Q: What does HSE06 + spin-orbit coupling give for AgCuZnGeTe4 in I-4?
A: The electron effective mass is 0.22 m0.

Q: What does r²SCAN give for SrSiF in #166?
A: The electron effective mass is 0.30 m0.

Q: What does r2SCAN+rVV10 give for Fr2Rb3H5 in #12?
A: The electron effective mass is 0.49 m0.

Task: estimate the r²SCAN result for Rb2LiIrF6 in Fm-3m.
Answer: electron effective mass 3.00 m0

Q: What does r²SCAN give for Li2Se2O7 in #62?
A: The electron effective mass is 0.81 m0.

Task: estimate the r2SCAN+U result for Ni5V2O8(OH)4 in #12.
Answer: electron effective mass 9.50 m0

Task: estimate the r2SCAN+U result for LaCr3(BO3)4 in #155.
Answer: electron effective mass 3.70 m0

Task: estimate the r2SCAN+U result for MgNiMnO(PO4)2 in #62.
Answer: electron effective mass 0.89 m0

Task: estimate the r2SCAN+rVV10 result for BaIn2P2 in #11.
Answer: electron effective mass 0.28 m0

Q: What does r²SCAN give for Ta2Si2O8(SO4) in #9?
A: The electron effective mass is 6.00 m0.

Q: What does r²SCAN give for RbSn2(PO4)3 in R-3?
A: The electron effective mass is 0.53 m0.

Q: What does r²SCAN give for BaNiPaS3 in #63?
A: The electron effective mass is 1.60 m0.

Task: estimate the r2SCAN+rVV10 result for C15H18Cl2S2 in #15.
Answer: electron effective mass 6.00 m0

Task: estimate the r²SCAN result for Na4Tl3InO8 in #166.
Answer: electron effective mass 0.28 m0

Q: What does r²SCAN give for TlPO3 in #14?
A: The electron effective mass is 0.58 m0.

Task: estimate the r2SCAN+rVV10 result for SrHgGeSe4 in #40.
Answer: electron effective mass 0.48 m0